crystal & space group & system & method & remark & result \\
\hline
zinc-blende GaN & F-43m & +0.75% uniaxial strain along [001] & Tersoff (force field) & - & elastic strain energy 0.324 meV/atom; uniaxial stress σ (positive in tension) 1.223 GPa \\
Br6PbZr & - & isolated sheet, biaxially strained in plane by -3% & PET-OMAD-S (machine-learned potential) & - & elastic strain energy 4.851 meV/atom; average in-plane stress (tensile positive) -0.478 N/m \\
high quartz (silicon(IV) oxide) & - & -0.75% strain applied along the [0001] axis & PBE & - & elastic strain energy 0.256 meV/atom; uniaxial stress σ (positive in tension) -0.733 GPa \\
ZrTiSe4 & I-4m2 & +3% uniaxial strain along [100] & PBEsol & - & elastic strain energy 10.20 meV/atom; uniaxial stress σ (positive in tension) 4.549 GPa \\
rutile (titanium(IV) oxide) & - & (001) biaxial strain, ε = +1.5% & LDA & - & elastic strain energy 5.306 meV/atom; average in-plane normal stress (+ tensile, − compressive) 5.758 GPa \\
CdTe2Zn & P3m1, trigonal & (0001) biaxial strain, ε = -1.5% & PBEsol & - & elastic strain energy 3.964 meV/atom; average in-plane normal stress (+ tensile, − compressive) -1.320 GPa \\
Pb2SSe & P4/nmm, tetragonal & (001) biaxial strain, ε = +0.75% & PBEsol & - & elastic strain energy 1.370 meV/atom; average in-plane normal stress (+ tensile, − compressive) 1.110 GPa \\
InNaSe2 & R-3m, rhombohedral & -1.2% strain applied along the [1-100] axis & PET-OMat-S+D3(BJ) (machine-learned potential) & - & elastic strain energy 0.751 meV/atom; uniaxial stress σ (positive in tension) -0.844 GPa \\
rubidium chloride (RbCl) & Pm-3m, cubic & ε_biax = +2.4% in the (110) plane, all other strains zero & rSCAN & - & elastic strain energy 3.752 meV/atom; average in-plane normal stress (+ tensile, − compressive) 1.032 GPa \\
Si8Ti3Zr & Amm2, orthorhombic & +1.5% [100] uniaxial strain, lateral dimensions fixed & PET-MAD-S 1.6 (machine-learned potential) & - & elastic strain energy 2.634 meV/atom; uniaxial stress σ (positive in tension) 3.796 GPa \\
CoPdNi2 & Pmm2 & -1.2% biaxial strain in the (010) plane & PET-OMat-S (machine-learned potential) & - & elastic strain energy 3.657 meV/atom; average in-plane normal stress (+ tensile, − compressive) -4.252 GPa \\
B2 RuAl & Pm-3m & -1% uniaxial strain along [111] & PET-OMAD-S (machine-learned potential) & - & elastic strain energy 1.269 meV/atom; uniaxial stress σ (positive in tension) -3.181 GPa \\
CdSe2Zn & P3m1, trigonal & +1.5% [1-100]/[0001] shear strain & Stillinger-Weber (force field) & - & elastic strain energy 0.429 meV/atom; τ 0.355 GPa \\
In2N8Si3Zn3 & Pm, monoclinic & -0.5% strain applied along the [100] axis & PET-OMAD-S (machine-learned potential) & - & elastic strain energy 0.192 meV/atom; uniaxial stress σ (positive in tension) -1.063 GPa \\
GeO12Si4Sn & C2, monoclinic & (001) biaxial strain, ε = -2.4% & RPBE & doubtful: it includes the strain energy of another functional's geometry & elastic strain energy 7.024 meV/atom \\
Mg2WB6 & P6/mmm & +2% biaxial strain in the (0001) plane & PET-OMat-S (machine-learned potential) & - & elastic strain energy 12.79 meV/atom; average in-plane normal stress (+ tensile, − compressive) 10.24 GPa \\
AgAlCu & C2/m, monoclinic & (001) biaxial strain, ε = +3% & PET-OMAD-S (machine-learned potential) & - & elastic strain energy 2.933 meV/atom; average in-plane normal stress (+ tensile, − compressive) 0.199 GPa \\
spinel Co2S4Zn & - & +1% strain applied along the [001] axis & PBEsol & - & elastic strain energy 0.538 meV/atom; uniaxial stress σ (positive in tension) 1.241 GPa \\
elemental phosphorus (P) & - & isolated sheet, biaxially strained in plane by +0.8% & PBE & - & elastic strain energy 1.141 meV/atom; average in-plane stress (tensile positive) 0.622 N/m \\
CrMo2N4W & P3m1, trigonal & (0001) biaxial strain, ε = -1.5% & MACE-MPA-0 (machine-learned potential) & - & elastic strain energy 10.63 meV/atom; average in-plane normal stress (+ tensile, − compressive) -12.19 GPa \\
BaO6SrZr2 & P4/mmm, tetragonal & +1.5% [100] uniaxial strain, lateral dimensions fixed & rigid-ion Morse (force field) & - & elastic strain energy 3.707 meV/atom; uniaxial stress σ (positive in tension) 5.258 GPa \\
L12 Pt3Sn & Pm-3m & -1.5% biaxial strain in the (110) plane & PET-OMAD-S (machine-learned potential) & - & elastic strain energy 5.960 meV/atom; average in-plane normal stress (+ tensile, − compressive) -3.806 GPa \\
In5GaBi6 & P-4m2 & -0.75% biaxial strain in the (100) plane & PET-OMAD-S (machine-learned potential) & - & elastic strain energy 0.396 meV/atom; average in-plane normal stress (+ tensile, − compressive) -0.270 GPa \\
GaIn3Se3Te & Pm, monoclinic & (001) biaxial strain, ε = -0.75% & PBE+D3(BJ) & - & elastic strain energy 0.816 meV/atom; average in-plane normal stress (+ tensile, − compressive) -0.570 GPa \\
CoNiGe2 & Pmc21 & +2% biaxial strain in the (100) plane, other dimensions held & CHGNet 0.3.0 (machine-learned potential) & - & elastic strain energy 7.928 meV/atom; average in-plane normal stress (+ tensile, − compressive) 4.359 GPa \\
GaInSeTe & P-3m1, trigonal & (0001) biaxial strain, ε = +1% & optB88-vdW & - & elastic strain energy 1.449 meV/atom; average in-plane normal stress (+ tensile, − compressive) 0.648 GPa \\
Al3GaO6 & R3, rhombohedral & +1% strain applied along the [11-20] axis & PBEsol & - & elastic strain energy 0.929 meV/atom; uniaxial stress σ (positive in tension) 3.633 GPa \\
In2Ga2SSe3 & P3m1 & +2.4% biaxial strain in the (0001) plane & MACE-MPA-0+D3(BJ) (machine-learned potential) & - & elastic strain energy 9.254 meV/atom; average in-plane normal stress (+ tensile, − compressive) 2.212 GPa \\
AlGa2O6Sc & P1, triclinic & ε_biax = +1.5% in the (100) plane, all other strains zero & PET-OMAD-S+D3(BJ) (machine-learned potential) & - & elastic strain energy 5.026 meV/atom; average in-plane normal stress (+ tensile, − compressive) 4.961 GPa \\
MoS4W & Pm, monoclinic & (001) biaxial strain, ε = +1% & PET-OMAD-S+D3(BJ) (machine-learned potential) & - & elastic strain energy 3.126 meV/atom; average in-plane normal stress (+ tensile, − compressive) 3.019 GPa \\
Mg2ZnO3 & Immm & -2% biaxial strain in the (010) plane & PBE & - & elastic strain energy 7.415 meV/atom; average in-plane normal stress (+ tensile, − compressive) -6.132 GPa \\
Co3Ni3Pd2 & Pm, monoclinic & ε_biax = +2% in the (001) plane, all other strains zero & MACE-MPA-0 (machine-learned potential) & - & elastic strain energy 12.83 meV/atom; average in-plane normal stress (+ tensile, − compressive) 7.883 GPa \\